PBEsol gives YAlN2 (R3m, rhombohedral) an electron band mass of 0.24 m_e.

MS2 predicts that Re3Ir (I4/mmm) (-2% biaxial strain in the (001) plane) has a N(E) within ~0.2 eV of E_F of 0.713 states/eV per atom and an average band velocity magnitude at E_F of 5.836 10⁵ m/s.

SevenNet-l3i5 (machine-learned potential) gives Ti2PtNiSi2 (Pmn21, orthorhombic) a mean atomic volume of 14.2 Å^3/atom.

PBEsol predicts that Sc3In2AlN6 (C2/m, monoclinic) ((001) in-plane biaxial strain of -2.4%) has a strain energy per atom of 17.23 meV per atom and an average in-plane normal stress (+ tensile, − compressive) of -10.57 GPa.

PBEsol gives Ga2MnSi (Fm-3m, cubic) (remark: not the ground state) a ρ_calc of 6.062 g/cm³, a mean NN distance of 2.705 Å, a length of lattice vector a of 6.247 Å and an average distance from the Ga site to its 8 nearest neighbors of 2.705 Å.

PBE gives RuCoNi2 (R-3m) (on the lattice of FeCoNi2) a N(E) within ~0.2 eV of E_F of 1.230 states/eV per atom, an average band velocity magnitude at E_F of 3.097 10⁵ m/s, an electron spin polarization in an energy window around E_F of -31.31 % and a highest spin moment of any atom of 1.636 Bohr magnetons.

PW91 predicts that Al3SbAs2 (P3m1, trigonal) has a direction-averaged hole mass m_h (harmonic mean) of 0.236 m_e.

PBEsol gives rhombohedral Sb (+2.25% equibiaxial strain in (0001), other strain components zero) a mean NN distance of 2.961 Å, a minimum first-shell coordination distance d_min of Sb of 2.961 Å and a d_max from Sb to its first coordination shell of 3.357 Å.

PBE predicts that GaAlSb2 (Pmn21, orthorhombic) has a lowest zone-center optical phonon frequency (negative if imaginary) of 52.39 cm-1.

PET-OMat-S+D3(BJ) (machine-learned potential) gives Al2SeS (P-6m2) a mean atomic volume of 22.9 Å^3/atom.

rev-vdW-DF2 gives WMoTe4 (P-6m2, hexagonal) (P = 4 GPa) a mean atomic volume of 23.5 Å^3/atom.

PBEsol gives Cs2AuTlI6 (P4/mmm) (at 4 GPa) a calculated electronic band gap of 0.00 eV.

PW91 predicts that GaAs (F-43m) (on the lattice of GaP) (remark: doubtful) has a static ε_r of 13.7. When unstrained GaAs (cubic, F-43m) is measured, the static permittivity is 13.1.

HSE06 gives PbAl2HfO6 (I-42m) (at 10 GPa) a calculated smallest direct gap of 4.415 eV.

PBEsol gives HfTiNbN3 (I4mm, tetragonal) (+1% strain applied along the [110] axis) a N(E) within ~0.2 eV of E_F of 0.386 states/eV per atom, a strain energy per atom of 1.752 meV per atom and a stress along the uniaxial loading direction (positive for tension) of 5.901 GPa.

PET-OMat-S (machine-learned potential) gives Al2Cu (P-3m1, trigonal) (+4.5% equibiaxial strain in (11-20), other strain components zero) a lowest zone-center optical phonon frequency (negative if imaginary) of -47.66 cm-1.